Computed values

Within WC, the (110) surface of B2 GaCo (Pm-3m) (4.1 Å film) (remark: doubtful) is found to have a density of states within about 0.2 eV of the Fermi level of 1.511 states/eV per atom.

Within GGA-PBE, Mg(Al) in ordered AlSb₀.₅As₀.₂₅P₀.₂₅ (P-42m, #111) (site fraction 1/16) is found to have a lattice constant a of 5.888 Å, a lattice constant c of 6.027 Å, a mean distance from the doped site to its 4 nearest neighbours of 2.677 Å and a change in volume per atom of 0.606 %.

Within optB88-vdW, Mn(Ta) in ordered Ta₀.₅Nb₀.₅Cr₂ (F-43m, #216) (site fraction 1/4) is found to have a substitution energy of 0.87 eV.

L10 NiPt was studied in EAM (force field), where its volume equals 12.6 Å³ per atom.

V(Bi)× (site 2 of 3) in Bi3 S1 Sb1 Te5 (P1, #1) (cell size N_atoms = 30) was studied in HSE (remark: doubtful: the step to a band edge, which was taken from another method's bands, may not hold here), where its calculated gap between filled and empty levels equals 0.000 eV.

Sb(Zr) in zirconium silicate (Imm2, #44) (25% Sb-doped, at a (110) biaxial strain of -1.5% (ordered structure's axes)) was studied in LDA, where its net spin moment of the cell equals 1 μB and its largest spin moment on one atom equals 0.448 μB.

an ordered In₀.₄Ga₀.₂Al₀.₄P(11-20) slab (R3m, #160) (8.0 Å thick) was studied in GGA-PBEsol, where its calculated band gap equals 1.35 eV.

a boron nitride(110) slab (F-43m, #216) (15.3 Å thick) was studied in r²SCAN, where its surface energy equals 2.98 J/m².

Within HSE, a 2D sheet of Bi3 Sb1 Se3 Te3 (Cm, #8) (2-layer) (remark: doubtful) is found to have an ionization potential of 5.49 eV.

a Ni5 Pt1(110) slab (Pmmm, #47) (8.4 Å thick) was studied in EAM (force field), where its surface energy equals 2.06 J/m².

V(Ta)× in ordered KTa₀.₅Nb₀.₅O₃ (Fm-3m, #225) (vs. pure elements, 40 atoms/cell) was studied in PET-OMat-S+D3(BJ) (machine-learned potential), where its defect formation energy equals 17.57 eV.

theta-alumina was studied in HSE06@PBE, where its calculated smallest direct gap equals 7.025 eV. Experiment gives Al2O3 (corundum, R-3c) a band gap of 9.1 eV (300 K, normal-incidence specular reflectance).

Within GGA-PBE, Hg2 Te3 Zn1 (Imm2, #44) (remark: without LO-TO splitting) is found to have a top optical phonon of 163 cm⁻¹.

Within GGA-PBEsol, Sn substituting for Al in RuAl2 (P4/mmm) (1 in 16) is found to have a lattice constant a of 4.208 Å, a lattice constant c of 2.850 Å, a mean distance from the doped site to its 10 nearest neighbours of 2.835 Å and a change in volume per atom of 1.693 %.

Within SCAN, an Al2 Ge1 O7 Si1(010) slab (Cm, #8) (7.8 Å thick) is found to have an ionization potential of 7.70 eV.

a Mn1 Mo1(010) slab (Cmmm, #65) (10.6 Å thick) was studied in GGA-PBEsol (remark: doubtful), where its surface energy equals 2.90 J/m².

Within GGA-PBE, the (001) surface of Ti2C (Fd-3m) (6.5 Å film) is found to have a surface energy of 1.93 J/m².

Within GGA-PBEsol, magnesium germanium arsenide (Pna2₁, #33) is found to have a calculated smallest direct gap of 0.773 eV.

Within GGA-PBEsol, an ordered Ga₀.₅Al₀.₅As(11-20) slab (P3m1, #156) (8.1 Å thick) is found to have an ionization potential of 5.33 eV.

V(O)× (site 4 of 4) in ordered Hf₀.₅Zr₀.₅O₂ (Pc, #7) (cell size N_atoms = 24) was studied in GGA-PBEsol, where its mean outward shift of the defect site's first shell of neighbours equals -0.004 Å and its largest shift of a host atom equals 0.070 Å.

A sheet of Ga6Te2SeS3 was studied in LDA (remark: doubtful), where its ionization potential equals 6.01 eV.

Within GGA-PBEsol, wolframite-type scandium tantalate is found to have a mean distance from Sc to its 8 nearest neighbours of 2.385 Å.

Within PBE+D3, an As2 In3 Sb1(11-20) slab (P3m1, #156) (6.6 Å thick) is found to have an electron affinity of 4.37 eV.

Within MACE-MPA-0+D3(BJ) (machine-learned potential), Sr2HfSnO6 (P4/m) is found to have a volume of 13.6 Å³ per atom.